First-principles data

crystal, symmetry, system, method, remark, result
CaAuP, I-4m2, -, DFT (PBEsol), without LO-TO splitting, ω_max(Γ) 361 cm-1
VFe2Al, Fm-3m, +1% biaxial strain in the (001) plane, PET-OMat-S (machine-learned potential), without LO-TO splitting, ω_max(Γ) 375 cm-1
hR24-WB3, "R-3m, rhombohedral", -, PET-OMat-S (machine-learned potential), -, min. optical phonon freq. at Γ (imag. as negative) 171.5 cm-1
α-tetrathiafulvalene (C6H4S4), -, +1% isotropic strain within the (001) plane, HSE06+D3(BJ), -, computed VBM–CBM gap 2.25 eV
Pb2TiCaO6, "F-43m, cubic", -, EV93, -, conduction-band effective mass 0.37 m_e
AlInAs2, "P3m1, trigonal", -, LAK, -, computed minimum direct energy gap 1.205 eV
AlW3Nb3Ti, "R3, rhombohedral", "+1.5% [11-20] uniaxial strain, lateral dimensions fixed", DFT (PBEsol), -, density of electronic states g(E) within roughly 0.2 eV on either side of the Fermi level 0.645 states/eV per atom; strain energy 3.907 meV/atom; uniaxial stress (tension positive) 5.016 GPa
Ni9Pt2Ge, "I4/mmm, tetragonal", "ordered, space group I4/mmm, 67% unlike pairs", DFT (PBEsol), -, density of electronic states g(E) within roughly 0.4 eV on either side of the Fermi level 1.421 states/eV per atom; electron spin polarization in an energy window around E_F -31.32 %; Hill-averaged shear modulus G_H 91.38 GPa; Hill Young's modulus E_H 242.2 GPa; highest Γ-point phonon frequency of the simulation cell 294.0 cm-1; maximum local spin moment 0.487 μB
TiHgS2, R-3m, -, PET-OMAD-S (machine-learned potential), without LO-TO splitting, ω_max(Γ) 395 cm-1
SiGe7, "P-4m2, tetragonal", external pressure of 3 GPa, hybrid DFT (HSE06), -, computed VBM–CBM gap 0.87 eV
C13H12N2O2, "P-1, triclinic", -, rVV10, -, computed VBM–CBM gap 2.13 eV
Ti2NbCoSi4, Pmmm, -, DFT (r2SCAN), -, ρ_calc 5.391 g/cm³; average distance from each atom to its closest neighbor 2.493 Å; a-axis lattice constant 3.573 Å; unit-cell parameter b 4.307 Å; lattice parameter c 7.204 Å; mean distance between the cobalt site and the 12 closest atoms 2.657 Å
Ca2SOCl2, "C2, monoclinic", -, PBEsol+D3, doubtful: it includes the strain energy of another functional's geometry, enthalpy of formation -2.17 eV atom⁻¹
Cs4Au2PBi, Amm2, -, DFT (PBEsol), doubtful: two programs disagree under PBEsol, conduction-band effective mass 0.47 m_e
GaVO4, Cmcm, on the lattice of AlVO4, HSE06+BSE, -, E_B of the lowest-lying direct exciton 1.379 eV; first bright exciton energy E_X 3.642 eV; index of refraction n at a wavelength of 589 nm accounting for electron-hole attraction 2.096
SrCaTi4O10, P1, -3% biaxial strain in the (100) plane, hybrid DFT (HSE06), -, computed VBM–CBM gap 4.57 eV